Calculated properties

compound; space group; case; functional; remark; maximum local spin moment [Bohr magnetons]
BNiO₄Pb; Ccc2, #37; -; PBE+U; -; 1.880
MnPtCo6; P4/mmm; -; GGA-PBEsol; not the ground state; 2.375
CrOCl; -; sheet, +1.6% biaxial strain in its plane; LDA (VWN); -; 2.608
NbO₆TiV; Cm, #8; -3% (001) biaxial strain; r2SCAN meta-GGA; -; 1.685
Bi₆Ca₅Mn₂; Pbam, #55; -; GGA-PBE; -; 3.850
Br₄MnNi; P4/nbm, #125; -; GGA-PBEsol; doubtful; 4.403
Fe₃Li₂O₈Sb; Cc, #9; -; PBE+U; -; 4.290